Calculated properties

- hexagonal Y-Ni-Al compound Y₃NiAl₅ (P6̄2m): HSE06 bulk modulus 86 GPa
- rhombohedral CaIrGaSi (calcium iridium gallium silicide) (R3m), lattice fixed to that of CaIrGaAl: LDA density of states within about 0.2 eV of the Fermi level 0.472 states/eV per atom, mean Fermi velocity 5.961 10⁵ m/s
- monoclinic ordered In₀.₂Ga₀.₄Al₀.₄P₀.₆Sb₀.₄ (Cm): PBEsol highest zone-centre vibration of the computed cell 404.1 cm⁻¹, energy of mixing from Ga3Al2P3Sb2 and In3Al2P3Sb2 in the Imm2 structure 9.961 meV/atom
- Ba2BiTaO6 (C2/m), +2% uniaxial strain along [001], other dimensions held: HSE06+BSE refractive index at 589 nm with excitons 2.467
- orthorhombic Cr-Fe-Al compound Cr₂FeAl (Pmmm), +2.4% (001) biaxial strain: PET-OMat-S (machine-learned potential) volume 12.5 Å³/atom
- trigonal HfSiCSn (P3m1), lattice fixed to that of GeSiCSn: HSE06 (remark: without LO-TO splitting) highest zone-center phonon frequency 638 cm-1
- tetragonal ordered Hg₀.₅Zn₀.₅PbAs₂ (I4̄): HSE06 calculated band gap 0.00 eV
- orthorhombic AcAg₂BS₄ (I222): PBEsol formation energy -0.91 eV/atom